CH₃C(CH)N* → CH₂C(CH)N* + H* on Al/Cu-terminated θ-CuAl₂(101) / optB88-vdW//rev-vdW-DF2 (remark: not checked against measurements; the surface itself rearranges) / reaction energy (each species adsorbed separately): 0.37 eV
H/Ge(001)-(2×1), H-covered everywhere but the reaction site, reaction SnCl2(g) → SnCl2* (addition to dangling bonds; the Sn atom bridges the two sites) at the two atoms of one dimer (bare Ge and bare Ge), 2.56 nm² surface cell / rev-vdW-DF2//r2SCAN+rVV10 (remark: not checked against measurements) / reaction energy (from the separated reactants to the product): -0.84 eV
the reaction BH* → B* + H* on Ir(100) / optB88-vdW//rev-vdW-DF2 (remark: not checked against measurements) / reaction energy (each species adsorbed separately): -0.38 eV
PFO(ads) → PF(ads) + O(ads) on the Rh(100) surface / rev-vdW-DF2 (remark: not checked against measurements) / reaction energy (each species adsorbed separately): -0.36 eV
a-SiO₂ with 4.1 OH/nm², reaction O-H* + O-VCl3* → (O)2VCl2* + HCl (later ligand exchange; following O-H* + VCl4 → O-VCl3* + HCl; the grafted V is bonded to one O and one OH of the surface), 1.45 nm² surface cell / HSE06-D3(BJ)//r2SCAN+rVV10 with a ωB97M-V cluster correction (remark: not checked against measurements; one patch of a glass that a learned potential made) / reaction energy (to the separated products): 0.67 eV / reaction energy (to the adsorbed products, before desorption): 0.32 eV / desorption energy of the gaseous product: 0.35 eV
Si(001)-(2×1):H at an in-plane strain of −1.5%, reaction H* + H* → H2(g) (recombinative desorption; both atoms leave one Si atom) with both atoms from the first of two neighbouring top atoms that aren't dimerised (SiH-H and SiH-H), 2.29 nm² surface cell / ωB97M-V//r2SCAN+rVV10 with a CCSD(T) cluster correction (remark: not checked against measurements) / reaction energy (to the adsorbed products, before desorption): 2.12 eV
the reaction SiH2N(C(CH3)(NCH3))(CH3)* → Me-amd* + SiH2* on Co(0001), Me-amd: N,N'-dimethylacetamidinate / rev-vdW-DF2 (remark: not checked against measurements) / reaction energy (each species adsorbed separately): 0.01 eV